r²SCAN predicts that Na2AgTiF8 (Cmmm, orthorhombic) has an Ag 4d PDOS per atom integrated over occupied states of 9.3, a barycentre of the filled part of the Ag 4d band referenced to the valence band edge Ev of -2.15 eV, a Ti 3d PDOS per atom integrated over occupied states of 1.7, a barycentre of the filled part of the Ti 3d band referenced to the valence band edge Ev of -4.33 eV, a F 2p PDOS per atom integrated over occupied states of 5.6 and a barycentre of the filled part of the F 2p band referenced to the valence band edge Ev of -2.90 eV. r²SCAN gives NiRuGe (Cm, monoclinic) a N_3d(EF) of Ni in states/(eV·Ni atom) of 0.76, a N_4d(EF) of Ru in states/(eV·Ru atom) of 0.95, a N_4s(EF) of Ge in states/(eV·Ge atom) of 0.026 and a N_4p(EF) of Ge in states/(eV·Ge atom) of 0.13. r²SCAN+rVV10 predicts that TaPd2Te3 (P21/m) has a dNN(Pd–Te) of 2.64 angstrom and a dNN(Ta–Te) of 2.75 angstrom. r²SCAN shifted to the HSE06 gap gives RuPS (P21/c, monoclinic) a calculated absorption onset relative to the band gap of 0.59 eV, a photon energy at which the direct absorption coefficient reaches 10 μm⁻¹ of 1.93 eV, a direct absorption coefficient at 589 nm of 14 per μm and a η_max of an ideal 0.5 μm thick solar cell (direct transitions only) of 16.1 %. r²SCAN predicts that Mn2Te3 (P21/m, monoclinic) has an unsigned on-site spin magnetic moment (Te, w/ SOC) of 0.13 Bohr magnetons and a total spin magnetization with SOC of 8.05 μB per formula unit. r²SCAN predicts that YSc2Zr3N6 (C2/m) has a T_lum (film thickness 10 nm) of 90 %, a bandwidth of hyperbolic dispersion of 0.00 eV and an absorptive part ε2 of the interband dielectric function averaged from 800 to 2500 nm of 3.2. r²SCAN+U predicts that Li2CrV(P2O7)2 (P1, triclinic) has a dNN(P–O) of 1.51 angstrom, a dNN(Li–O) of 1.94 angstrom, a dNN(Cr–O) of 1.95 angstrom and a dNN(V–O) of 1.96 angstrom. r²SCAN predicts that Y4Ga2N (I4/mmm, tetragonal) has a Re εr at 633 nm wavelength of -0.78 and an Im(ε) at 633 nm of 13. r²SCAN+rVV10 predicts that Dy6FeSb2 (P-62m) has an electronic DOS at the Fermi energy of 0.76 per eV per atom. r²SCAN+rVV10 gives Y4Se3S2 (C2/m) a L* of 32, a colour parameter a* of 7, a CIELAB b* of -19 and a metric chroma C*ab of 20. r²SCAN+U gives NiInPuO6 (P-31c, trigonal) a calculated Eg of 1.42 eV. r²SCAN predicts that ScHfNi2Sn2 (P3m1, trigonal) has a wavelength of the reflectance dip of 390 nm and a R_min at the reflectivity dip of 42 %.